First-principles data

With HSE06 hybrid DFT, we obtain for Be on Al's site next to a vacancy of Al in zinc-blende AlAs [F-43m] (remark: the host may rearrange around Be_Al–v_Al(0); Be_Al–v_Al can rearrange into a lower defect) a (0/-2) level relative to the valence band maximum of 1.04 eV and a (0/-2) level's depth below the conduction band minimum of 1.06 eV.
With r2SCAN+rVV10 with HSE06 band edges, we obtain for a Te-on-Cd antisite defect (TeCd) in Cd3TeS2 [Fdd2, orthorhombic] (at (0.02, 0.08, 0.51) on the 16b Wyckoff position) a (+2/+1) level relative to the valence band maximum of 0.37 eV, a (+2/+1) level's depth below the conduction band minimum of 1.30 eV, a (+1/0) level relative to the valence band maximum of 0.88 eV, a (+1/0) level's depth below the conduction band minimum of 0.79 eV, a (0/-1) level relative to the valence band maximum of 1.39 eV and a (0/-1) level's depth below the conduction band minimum of 0.28 eV.
Calculations on the (10-10) surface of YScO3 (yttrium orthoscandate) [P63cm, hexagonal] (O termination above YScO, O and YScO3, from the bulk band edges) with r2SCAN meta-GGA yield an ionisation energy of 5.21 eV.
With HSE06 hybrid DFT, we obtain for the CdZnSe2 (10-10) surface [P3m1, trigonal] (ZnSe termination above CdSe, from the bulk band edges) an ionisation energy of 6.29 eV.